Calculated properties

a free-standing (211) film of 5 cation layers cut from antipolar orthorhombic (Pbca) HfO2, indexed on a 10.0 × 5.2 × 5.0 Å cell, with 8 H2O taken up on each face per 89 Å² cell; r2SCAN+rVV10 (remark: not checked against measurements); energy relative to the bulk monoclinic (P21/c) phase and free H2O at 0 K: -46.6 meV per cation; energy of the crystal that it was cut from relative to the bulk monoclinic (P21/c) phase: 24.0 meV per cation
Pbcn ZrO2 (111) slab in vacuum (5 cation layers), reference cell for hkl: 5.0 × 5.6 × 5.2 Å, adsorbate loading per face: 4 H2O per 48 Å²; r2SCAN on r2SCAN+rVV10 geometries (remark: not checked against measurements; the Pbcn crystal isn't quite a minimum); energy relative to the bulk monoclinic (P21/c) phase and free H2O at 0 K: 25.4 meV per cation
slab model of the monoclinic Hf0.5Zr0.5O2 (111) surface (P21/c, free-standing, 5 cation layers), alternating planes of hafnium and zirconium, uptake of 5 H2O per 49 Å² cell on each face; r2SCAN+rVV10 (remark: not checked against measurements); energy relative to the bulk monoclinic (P21/c) phase and free H2O at 0 K: -134.3 meV per cation